Calculated properties

Formula; Symmetry; System; Functional; Remark; Result
magnesia; -; Re-on-Mg substitution (ReMg), net spin 3 μB at charge +2 and 2 μB at charge +1; DD-r2SCAN; such values missed their lab check; "relaxation energy (charge +2, from the geometry of charge +1) 1.29 eV; Huang Rhys factor (charge +2, from the geometry of charge +1) 16; effective phonon energy (charge +2, along the +2/+1 configuration coordinate) 80 meV; relaxation energy (charge +1, from the geometry of charge +2) 1.29 eV; Huang Rhys factor (charge +1, from the geometry of charge +2) 16; effective phonon energy (charge +1, along the +2/+1 configuration coordinate) 78 meV"
baddeleyite-type hafnium dioxide; -; W interstitial (W_i), net spin 1 μB at charge -1 and 0 μB at charge -2; HISS; such values missed their lab check; "relaxation energy (charge -1, from the geometry of charge -2) 0.83 eV; Huang Rhys factor (charge -1, from the geometry of charge -2) 34; effective phonon energy (charge -1, along the -1/-2 configuration coordinate) 18 meV; relaxation energy (charge -2, from the geometry of charge -1) 1.03 eV; Huang Rhys factor (charge -2, from the geometry of charge -1) 44; effective phonon energy (charge -2, along the -1/-2 configuration coordinate) 18 meV"
rhombohedral lanthanum aluminum oxide; R-3c, No. 167; vanadium-on-Al substitution, net spin 2 μB at charge 0 and 3 μB at charge -1; HSE06 hybrid DFT; such values missed their lab check; "relaxation energy (charge 0, from the geometry of charge -1) 1.01 eV; Huang Rhys factor (charge 0, from the geometry of charge -1) 20; effective phonon energy (charge 0, along the 0/-1 configuration coordinate) 44 meV; relaxation energy (charge -1, from the geometry of charge 0) 0.97 eV; Huang Rhys factor (charge -1, from the geometry of charge 0) 19; effective phonon energy (charge -1, along the 0/-1 configuration coordinate) 42 meV"
β-trisilicon tetranitride; P63/m, No. 176; C-on-Si substitution (CSi), net spin 1 μB at charge +1 and 0 μB at charge 0; HISS; "from an extrapolated curve; such values missed their lab check"; relaxation energy (charge +1, from the geometry of charge 0) 1.55 eV
bixbyite indium sesquioxide; -; N-on-O substitution (NO), net spin 2 μB at charge +3 and 1 μB at charge +2; DD-r2SCAN; such values missed their lab check; "relaxation energy (charge +3, from the geometry of charge +2) 1.36 eV; Huang Rhys factor (charge +3, from the geometry of charge +2) 45; effective phonon energy (charge +3, along the +3/+2 configuration coordinate) 28 meV; relaxation energy (charge +2, from the geometry of charge +3) 1.46 eV; Huang Rhys factor (charge +2, from the geometry of charge +3) 46; effective phonon energy (charge +2, along the +3/+2 configuration coordinate) 29 meV"
monoclinic indium gallium zinc oxide; P2/m, No. 10; H-vacancy pair (H_i–V_In), with its cations ordered, on the In site with 6 O neighbours at a mean 2.19 Å, net spin 2 μB at charge +2 and 1 μB at charge +1; r2SCAN meta-GGA; "the same atoms are lower as another defect; one charge would lose its carrier to a band; from an extrapolated curve; such values missed their lab check"; relaxation energy (charge +2, from the geometry of charge +1) 0.83 eV
hexagonal La2O3; P-3m1; C on O's site, net spin 1 μB at charge +5 and 0 μB at charge +4, in a metastable form at charge +4; r2SCAN meta-GGA; "one charge is never the lowest (negative U); an unsure charge correction; such values missed their lab check"; "relaxation energy (charge +5, from the geometry of charge +4) 1.56 eV; Huang Rhys factor (charge +5, from the geometry of charge +4) 39; effective phonon energy (charge +5, along the +5/+4 configuration coordinate) 37 meV; relaxation energy (charge +4, from the geometry of charge +5) 1.34 eV; Huang Rhys factor (charge +4, from the geometry of charge +5) 31; effective phonon energy (charge +4, along the +5/+4 configuration coordinate) 39 meV"
β-gallia; C2/m, No. 12; vacancy-S pair (VGa–SO), on the Ga site with 4 O neighbours at a mean 1.84 Å and the O site with 4 Ga neighbours at a mean 2.01 Å, net spin 1 μB at charge +2 and 0 μB at charge +1, in a metastable form at charge +2 and +1; r2SCAN meta-GGA; "it has rearranged away from the named sites; one charge is never the lowest (negative U); the same atoms are lower as another defect; such values missed their lab check"; "relaxation energy (charge +2, from the geometry of charge +1) 0.98 eV; Huang Rhys factor (charge +2, from the geometry of charge +1) 26; effective phonon energy (charge +2, along the +2/+1 configuration coordinate) 31 meV; relaxation energy (charge +1, from the geometry of charge +2) 1.22 eV; Huang Rhys factor (charge +1, from the geometry of charge +2) 30; effective phonon energy (charge +1, along the +2/+1 configuration coordinate) 35 meV"
anatase TiO2; I41/amd; N on O's site, net spin 0 μB at charge +7 and 1 μB at charge +6; HSE06 hybrid DFT; "it has rearranged away from the named sites; the same atoms are lower as another defect; one charge is never the lowest (negative U); an unsure charge correction; such values missed their lab check"; relaxation energy (charge +7, from the geometry of charge +6) 1.96 eV
4H-carborundum; P63mc, No. 186; F-F pair (F_i–F_C), on the quasi-cubic site of C, net spin 0 μB at charge +2 and 1 μB at charge +1; HSE06 hybrid DFT; such values missed their lab check; "relaxation energy (charge +2, from the geometry of charge +1) 0.17 eV; Huang Rhys factor (charge +2, from the geometry of charge +1) 2.3; effective phonon energy (charge +2, along the +2/+1 configuration coordinate) 52 meV; relaxation energy (charge +1, from the geometry of charge +2) 0.16 eV; Huang Rhys factor (charge +1, from the geometry of charge +2) 2.2; effective phonon energy (charge +1, along the +2/+1 configuration coordinate) 50 meV"
ordered Hf0.5Zr0.5O2; Pc, No. 7; oxygen divacancy (VO–VO), on the O site with 2 Hf + 2 Zr neighbours at a mean 2.19 Å and the O site with 2 Hf + 2 Zr neighbours at a mean 2.19 Å, net spin 0 μB at charge 0 and 1 μB at charge -1, in a metastable form at charge 0; DD-r2SCAN; "one charge is never the lowest (negative U); such values missed their lab check"; "relaxation energy (charge 0, from the geometry of charge -1) 0.75 eV; Huang Rhys factor (charge 0, from the geometry of charge -1) 18; effective phonon energy (charge 0, along the 0/-1 configuration coordinate) 31 meV; relaxation energy (charge -1, from the geometry of charge 0) 0.70 eV; Huang Rhys factor (charge -1, from the geometry of charge 0) 17; effective phonon energy (charge -1, along the 0/-1 configuration coordinate) 30 meV"
diamond (carbon); -; N interstitial (N_i), net spin 0 μB at charge +1 and 1 μB at charge 0; r2SCAN meta-GGA; such values missed their lab check; "relaxation energy (charge +1, from the geometry of charge 0) 0.11 eV; Huang Rhys factor (charge +1, from the geometry of charge 0) 1.4; effective phonon energy (charge +1, along the +1/0 configuration coordinate) 75 meV; relaxation energy (charge 0, from the geometry of charge +1) 0.16 eV; Huang Rhys factor (charge 0, from the geometry of charge +1) 1.8; effective phonon energy (charge 0, along the +1/0 configuration coordinate) 88 meV"
alpha-Al2O3; R-3c; Li on Al's site, net spin 0 μB at charge 0 and 1 μB at charge -1; HISS; such values missed their lab check; relaxation energy (charge -1, from the geometry of charge 0) 5.94 eV
diamond-cubic Ge; Fd-3m; Ir on Ge's site; HSE06 hybrid DFT; "an unsure finite-size correction; unreliable, as a larger cell changes the relaxation energy greatly; this method missed its lab check on levels"; relaxation energy (hole capture at charge -1) 0.30 eV
rutile SnO2; P42/mnm, no. 136; Re at the Sn position, N↑ − N↓ equivalent to 2 μB at q = +1 and 3 μB at q = 0; DD-r2SCAN; such values missed their lab check; "relaxation energy (charge +1, from the geometry of charge 0) 0.93 eV; Huang Rhys factor (charge +1, from the geometry of charge 0) 15; effective phonon energy (charge +1, along the +1/0 configuration coordinate) 58 meV; relaxation energy (charge 0, from the geometry of charge +1) 0.98 eV; Huang Rhys factor (charge 0, from the geometry of charge +1) 16; effective phonon energy (charge 0, along the +1/0 configuration coordinate) 57 meV"
zircon-type hafnium orthosilicate; -; Ni-on-Hf substitution (NiHf), net spin 2 μB at charge 0 and 3 μB at charge -1; HSE06 hybrid DFT; such values missed their lab check; relaxation energy (charge -1, from the geometry of charge 0) 5.18 eV
c-boron monoarsenide; -; Ru-on-B substitution (RuB); HSE06 hybrid DFT; unreliable, as a larger cell changes the relaxation energy greatly; relaxation energy (hole capture at charge 0) 0.28 eV
diamond cubic Si; Fd-3m; interstitial Pt, net spin 1 μB at charge +1 and 0 μB at charge 0; HISS; "from an extrapolated curve; such values missed their lab check"; "relaxation energy (charge +1, from the geometry of charge 0) 0.15 eV; Huang Rhys factor (charge +1, from the geometry of charge 0) 8.3"
zinc(II) oxide; -; vacancy-Ga pair (VO–GaZn), net spin 0 μB at charge +3 and 1 μB at charge +2, in a metastable form at charge +3; HSE06 hybrid DFT; "one charge is never the lowest (negative U); the pair isn't bound at some charges; such values missed their lab check"; "relaxation energy (charge +3, from the geometry of charge +2) 1.29 eV; Huang Rhys factor (charge +3, from the geometry of charge +2) 72; effective phonon energy (charge +3, along the +3/+2 configuration coordinate) 16 meV; effective phonon energy (charge +2, along the +3/+2 configuration coordinate) 19 meV"
low quartz (silicon dioxide); -; vacancy-C pair (VO–CSi), net spin 0 μB at charge -2 and 1 μB at charge -3, in a metastable form at charge -2; HISS; "it has rearranged away from the named sites; an unsure charge correction; such values missed their lab check"; relaxation energy (charge -2, from the geometry of charge -3) 2.78 eV
tetragonal SrTiO3; I4/mcm; Cu on Ti's site, net spin 1 μB at charge +2 and 0 μB at charge +1; r2SCAN meta-GGA; "depends on the cell's size; may include a distortion of the host itself; from an extrapolated curve; such values missed their lab check"; "relaxation energy (charge +2, from the geometry of charge +1) 0.73 eV; Huang Rhys factor (charge +2, from the geometry of charge +1) 19"
m-zirconium oxide; -; Cu-on-Zr substitution (CuZr), net spin 0 μB at charge -1 and 1 μB at charge -2; HSE06 hybrid DFT; "the spin is unsure; such values missed their lab check"; "relaxation energy (charge -1, from the geometry of charge -2) 1.08 eV; Huang Rhys factor (charge -1, from the geometry of charge -2) 22; effective phonon energy (charge -1, along the -1/-2 configuration coordinate) 43 meV; relaxation energy (charge -2, from the geometry of charge -1) 1.16 eV; Huang Rhys factor (charge -2, from the geometry of charge -1) 25; effective phonon energy (charge -2, along the -1/-2 configuration coordinate) 40 meV"
argutite (germanium oxide); -; Ir-on-Ge substitution (IrGe), net spin 2 μB at charge +1 and 1 μB at charge 0; HSE06 hybrid DFT; such values missed their lab check; "relaxation energy (charge +1, from the geometry of charge 0) 0.72 eV; Huang Rhys factor (charge +1, from the geometry of charge 0) 9.4; effective phonon energy (charge +1, along the +1/0 configuration coordinate) 68 meV; relaxation energy (charge 0, from the geometry of charge +1) 0.73 eV; Huang Rhys factor (charge 0, from the geometry of charge +1) 9.5; effective phonon energy (charge 0, along the +1/0 configuration coordinate) 69 meV"
cadmium(II) telluride; -; Tc-on-Cd substitution (TcCd), net spin 4 μB at charge +1 and 5 μB at charge 0; HISS; "the spin is unsure; from an extrapolated curve; such values missed their lab check"; "relaxation energy (charge +1, from the geometry of charge 0) 0.20 eV; Huang Rhys factor (charge +1, from the geometry of charge 0) 26"